Computed values

HfMgGd₂O₆ (Ibca) | r2SCAN | mass density: 7.40 g/cm³ | decomposition energy ΔEd (compound minus competing phases): 83 meV/atom | cohesive energy per atom: 6.85 eV atom⁻¹
ErRh3C (Pm-3m) | r2SCAN | mass density: 11.52 g/cm³ | total DOS at the Fermi energy: 0.085 per eV per atom
In8SeS5Cl6 (Cm) | r2SCAN+rVV10 | mass density: 4.39 g/cm³ | decomposition energy ΔEd (compound minus competing phases): 84 meV/atom | cohesive energy per atom: 3.28 eV atom⁻¹
PtNi₅Mg₃ (R-3m) | r2SCAN | mass density: 7.69 g/cm³ | decomposition energy ΔEd (compound minus competing phases): 17 meV/atom | cohesive energy per atom: 4.08 eV atom⁻¹ | total DOS at the Fermi energy: 0.49 per eV per atom
Mn₉Ge (P4/m) | r2SCAN | mass density: 6.58 g/cm³ | decomposition energy ΔEd (compound minus competing phases): 18 meV/atom | cohesive energy per atom: 3.34 eV atom⁻¹ | total DOS at the Fermi energy: 0.55 per eV per atom
Mg₂Na₂KF₇ (I4/mmm) | r2SCAN+rVV10 | mass density: 2.98 g/cm³ | decomposition energy ΔEd (compound minus competing phases): 40 meV/atom | cohesive energy per atom: 4.53 eV atom⁻¹
ZrBaO₂Te (P4mm) | r2SCAN | mass density: 5.55 g/cm³ | decomposition energy ΔEd (compound minus competing phases): 336 meV/atom | cohesive energy per atom: 5.88 eV atom⁻¹
La₃PTe₂ (Immm) | r2SCAN | mass density: 6.07 g/cm³ | decomposition energy ΔEd (compound minus competing phases): 22 meV/atom | cohesive energy per atom: 5.15 eV atom⁻¹ | total DOS at the Fermi energy: 0.49 per eV per atom
Sn2Si15 (P2221) | r2SCAN+rVV10 | mass density: 2.95 g/cm³ | cohesive energy per atom: 4.61 eV atom⁻¹
Al₆Cd₅O₁₄ (Cmc2₁) | r2SCAN | mass density: 5.07 g/cm³ | decomposition energy ΔEd (compound minus competing phases): 44 meV/atom | cohesive energy per atom: 5.11 eV atom⁻¹
W3MoC4 (P-6m2) | r2SCAN | mass density: 13.89 g/cm³ | total DOS at the Fermi energy: 0.15 per eV per atom
BaCa7W8O32 (P-4) | r2SCANh | mass density: 6.20 g/cm³ | decomposition energy ΔEd (compound minus competing phases): 14 meV/atom